At the r2SCAN meta-GGA level, N on O's site in amorphous InGaZnO4 (at an O site originally bonded to Ga at 1.92 Å, Zn at 2.00 Å, Ga at 2.11 Å, In at 2.25 Å) (remark: a learned potential made the glass; not checked against measurements, and a related check on crystals missed; one site in one model) shows a reaction energy of filling the O vacancy (negative if favourable) (from ½N2, charge 0 when empty and -1 when filled, Fermi level at the conduction band minimum) of -0.39 eV and a reaction energy of filling the O vacancy (negative if favourable) (from ½N2, charge +2 when empty and -1 when filled, Fermi level at the conduction band minimum) of 0.42 eV.